Calculated properties

MnNi4Ge6 (space group I-42m) / GAM (remark: doubtful: it relaxed to a cell whose proportions differ from the given one's by over 8%) / DOS within ~0.4 eV of E_F 0.485 states/eV per atom / spin polarization near E_F -11.35 % / largest single-site spin moment (m_max) 4.180 Bohr magnetons